Simulation summary

monoclinic SnMgF4 (space group No. 15) | r2SCAN shifted to the HSE06 gap | refractive index at 589 nm (at 42° from a) 1.73 | refractive index at 589 nm (at 22° from c) 1.76 | refractive index at 589 nm (along b) 1.76
MgCdTe2 (space group R3m) | r2SCAN+rVV10 | bulk over shear modulus 3.05 | longitudinal sound speed 3.48 km/s | transverse sound speed 1.66 km/s | mean sound speed 1.87 km/s | Debye temperature 172 K | minimum lattice thermal conductivity 0.36 W/(m K)
tetragonal Ni4Ca2SiP3 (space group No. 99) | r²SCAN | permittivity at 633 nm (ε1) 2.6 | permittivity at 633 nm (ε2) 8.6
orthorhombic RhCo2YB2 (space group No. 65) | r²SCAN | net moment 0.00 μB/atom